Formula	Symmetry	Functional	ΔE$_{f}$ [eV/atom]
C1 N1 Ta1 V1	P$\bar{6}$m2	GGA-PBEsol	-0.76